{"compound": "InSiTe3", "space_group": "R-3", "system": "temperature: 600, bands: hse06, doping: 19", "method": "Boltzmann transport at a constant relaxation time (r²SCAN's bands fitted to HSE06's, with spin-orbit coupling)", "Seebeck coefficient with 10¹⁹ electrons per cm³ at 600 K from the bands alone [μV/K]": -439, "conductivity mass with 10¹⁹ electrons per cm³ at 600 K [mₑ]": 0.55, "complexity factor with 10¹⁹ electrons per cm³ at 600 K": 4.6, "peak power factor with electrons at 600 K for 10 fs [μW/(cm K²)]": 35.3, "peak power factor with electrons at 600 K for 10 fs along the best axis [μW/(cm K²)]": 45.0, "ratio of the best axis's peak power factor with electrons at 600 K to the worst axis's at that doping": 2.8}
{"compound": "tin sulfide (SnS)", "space_group": "P41212", "system": "temperature: 600, bands: hse06, doping: 19", "method": "Boltzmann transport at a constant relaxation time (r²SCAN's bands fitted to HSE06's, with spin-orbit coupling)", "Seebeck coefficient with 10¹⁹ electrons per cm³ at 600 K from the bands alone [μV/K]": -275, "conductivity mass with 10¹⁹ electrons per cm³ at 600 K [mₑ]": 0.25, "complexity factor with 10¹⁹ electrons per cm³ at 600 K": 2.2, "peak power factor with electrons at 600 K for 10 fs [μW/(cm K²)]": 15.4, "peak power factor with electrons at 600 K for 10 fs along the best axis [μW/(cm K²)]": 49.2, "ratio of the best axis's peak power factor with electrons at 600 K to the worst axis's at that doping": 1.3}
{"compound": "indium gallium telluride (InGaTe2)", "space_group": "R3m", "system": "temperature: 600, bands: hse06, doping: 19", "method": "Boltzmann transport at a constant relaxation time (r²SCAN's bands fitted to HSE06's, with spin-orbit coupling)", "Seebeck coefficient with 10¹⁹ electrons per cm³ at 600 K from the bands alone [μV/K]": -402, "conductivity mass with 10¹⁹ electrons per cm³ at 600 K [mₑ]": 0.30, "complexity factor with 10¹⁹ electrons per cm³ at 600 K": 7.3, "peak power factor with electrons at 600 K for 10 fs [μW/(cm K²)]": 50.0, "peak power factor with electrons at 600 K for 10 fs along the best axis [μW/(cm K²)]": 61.3, "ratio of the best axis's peak power factor with electrons at 600 K to the worst axis's at that doping": 2.2}
{"compound": "silver copper gold oxide (Ag3Cu8AuO6)", "space_group": "C2/m", "system": "temperature: 600, bands: hse06, doping: 19", "method": "Boltzmann transport at a constant relaxation time (r²SCAN's bands fitted to HSE06's, with spin-orbit coupling)", "Seebeck coefficient with 10¹⁹ electrons per cm³ at 600 K from the bands alone [μV/K]": -417, "conductivity mass with 10¹⁹ electrons per cm³ at 600 K [mₑ]": 1.06, "complexity factor with 10¹⁹ electrons per cm³ at 600 K": 1.3, "peak power factor with electrons at 600 K for 10 fs [μW/(cm K²)]": 14.2, "peak power factor with electrons at 600 K for 10 fs along the best axis [μW/(cm K²)]": 21.6, "ratio of the best axis's peak power factor with electrons at 600 K to the worst axis's at that doping": 2.1}
{"compound": "thallium rhodium sulfide (TlRh5S8)", "space_group": "P-1", "system": "temperature: 600, bands: hse06, doping: 19", "method": "Boltzmann transport at a constant relaxation time (r²SCAN's bands fitted to HSE06's, with spin-orbit coupling)", "Seebeck coefficient with 10¹⁹ electrons per cm³ at 600 K from the bands alone [μV/K]": -417, "conductivity mass with 10¹⁹ electrons per cm³ at 600 K [mₑ]": 0.81, "complexity factor with 10¹⁹ electrons per cm³ at 600 K": 2.0, "peak power factor with electrons at 600 K for 10 fs [μW/(cm K²)]": 18.2, "peak power factor with electrons at 600 K for 10 fs along the best axis [μW/(cm K²)]": 20.3, "ratio of the best axis's peak power factor with electrons at 600 K to the worst axis's at that doping": 1.4}
{"compound": "hexagonal GeSb2Te4", "space_group": "R-3m", "system": "temperature: 600, bands: hse06, doping: 19", "method": "Boltzmann transport at a constant relaxation time (r²SCAN's bands fitted to HSE06's, with spin-orbit coupling)", "Seebeck coefficient with 10¹⁹ electrons per cm³ at 600 K from the bands alone [μV/K]": -255, "conductivity mass with 10¹⁹ electrons per cm³ at 600 K [mₑ]": 0.24, "complexity factor with 10¹⁹ electrons per cm³ at 600 K": 2.1, "peak power factor with electrons at 600 K for 10 fs [μW/(cm K²)]": 75.3, "peak power factor with electrons at 600 K for 10 fs along the best axis [μW/(cm K²)]": 82.0, "ratio of the best axis's peak power factor with electrons at 600 K to the worst axis's at that doping": 1.1}
{"compound": "Cu3Au3Ta2Te8", "space_group": "R3m", "system": "temperature: 600, bands: hse06, doping: 19", "method": "Boltzmann transport at a constant relaxation time (r²SCAN's bands fitted to HSE06's, with spin-orbit coupling)", "Seebeck coefficient with 10¹⁹ electrons per cm³ at 600 K from the bands alone [μV/K]": -501, "conductivity mass with 10¹⁹ electrons per cm³ at 600 K [mₑ]": 1.87, "complexity factor with 10¹⁹ electrons per cm³ at 600 K": 1.5, "peak power factor with electrons at 600 K for 10 fs [μW/(cm K²)]": 18.6, "peak power factor with electrons at 600 K for 10 fs along the best axis [μW/(cm K²)]": 21.0, "ratio of the best axis's peak power factor with electrons at 600 K to the worst axis's at that doping": 1.2}